r2SCAN meta-GGA gives CuGaTeS (space group Cc) a wavenumber of the highest-lying longitudinal polar phonon of 346 1/cm.

r2SCAN meta-GGA gives Ba2CaWN4 (space group Fddd) a wavenumber of the highest-lying longitudinal polar phonon of 906 1/cm.

r²SCAN and HSE06 gives Ba5Ru2O9Br2 (space group P63/mmc) a wavenumber of the highest-lying longitudinal polar phonon of 758 1/cm.

r2SCAN meta-GGA gives SrAu2S4 (space group I41/a) a wavenumber of the highest-lying longitudinal polar phonon of 360 1/cm.

r2SCAN meta-GGA gives Ba3SiO5 (space group P-43m) a wavenumber of the highest-lying longitudinal polar phonon of 914 1/cm.

r2SCAN meta-GGA predicts that barium hexafluorostannate (space group R-3) has a wavenumber of the highest-lying longitudinal polar phonon of 602 1/cm.

r²SCAN+U and HSE06 gives AgNiCoF6 (space group C2/c) a wavenumber of the highest-lying longitudinal polar phonon of 555 1/cm.

r²SCAN+U and HSE06 predicts that orthorhombic holmium orthoferrite has a wavenumber of the highest-lying longitudinal polar phonon of 671 1/cm.

r2SCAN meta-GGA gives Hf2RuPdSb2 (space group I-42d) a wavenumber of the highest-lying longitudinal polar phonon of 245 1/cm.

r²SCAN and r²SCAN+rVV10 gives SiAs4Se8 (space group F-43m) a wavenumber of the highest-lying longitudinal polar phonon of 389 1/cm.

r²SCAN and r²SCAN+rVV10 predicts that C16H14K2N6O5 (space group C2) has a wavenumber of the highest-lying longitudinal polar phonon of 3459 1/cm.

r²SCAN and r²SCAN+rVV10 gives Cs4In2S5 (space group P-1) a wavenumber of the highest-lying longitudinal polar phonon of 360 1/cm.

r²SCAN+U and HSE06 predicts that Hf2MoO6 (space group P-1) has a wavenumber of the highest-lying longitudinal polar phonon of 786 1/cm.

r2SCAN meta-GGA predicts that Mg2ScSbO6 (space group R3) has a wavenumber of the highest-lying longitudinal polar phonon of 762 1/cm.

r2SCAN meta-GGA predicts that GaAlO3 (space group R32) has a wavenumber of the highest-lying longitudinal polar phonon of 812 1/cm.

r²SCAN and r²SCAN+rVV10 gives WMo2Te4Se2 (space group P3m1) a wavenumber of the highest-lying longitudinal polar phonon of 296 1/cm.

r²SCAN+U+rVV10 and HSE06 predicts that Cs2NiO2 (space group I4/mmm) has a wavenumber of the highest-lying longitudinal polar phonon of 891 1/cm.

r2SCAN meta-GGA predicts that BaCdAsF (space group P4/nmm) has a wavenumber of the highest-lying longitudinal polar phonon of 327 1/cm.

r²SCAN+U and HSE06 predicts that Na2CrH2F8 (space group C2/m) has a wavenumber of the highest-lying longitudinal polar phonon of 3310 1/cm.

r2SCAN meta-GGA gives Lu2TiO5 (space group Pnma) a wavenumber of the highest-lying longitudinal polar phonon of 889 1/cm.

r²SCAN+U and HSE06 gives Fe2(HPO3)F2 (space group Pnma) a wavenumber of the highest-lying longitudinal polar phonon of 2567 1/cm.

r²SCAN and r²SCAN+rVV10 gives Ag2GeTe2S (space group Cmc21) a wavenumber of the highest-lying longitudinal polar phonon of 337 1/cm.

r2SCAN meta-GGA predicts that tetragonal potassium azide (space group I4/mcm) has a wavenumber of the highest-lying longitudinal polar phonon of 2168 1/cm.

r2SCAN meta-GGA gives phenakite-type FLiBe a wavenumber of the highest-lying longitudinal polar phonon of 920 1/cm.

r2SCAN meta-GGA predicts that Cs4CaMg3F12 (space group R-3m) has a wavenumber of the highest-lying longitudinal polar phonon of 550 1/cm.

r2SCAN meta-GGA gives pyrochlore Y2Hf2O7 (space group Fd-3m) a wavenumber of the highest-lying longitudinal polar phonon of 689 1/cm.

r2SCAN meta-GGA predicts that beta-NaFeO2-type lithium thioindate has a wavenumber of the highest-lying longitudinal polar phonon of 410 1/cm.

r²SCAN and r²SCAN+rVV10 predicts that Sr2CaP4 (space group Fdd2) has a wavenumber of the highest-lying longitudinal polar phonon of 411 1/cm.

r2SCAN meta-GGA predicts that Nd3TaO7 (space group C2221) has a wavenumber of the highest-lying longitudinal polar phonon of 843 1/cm.

r2SCAN meta-GGA gives MgHgS2 (space group Pna21) a wavenumber of the highest-lying longitudinal polar phonon of 391 1/cm.

r2SCAN meta-GGA predicts that MgInF5 (space group C2/c) has a wavenumber of the highest-lying longitudinal polar phonon of 680 1/cm.

r2SCAN meta-GGA gives RbAlAs2O7 (space group P-1) a wavenumber of the highest-lying longitudinal polar phonon of 998 1/cm.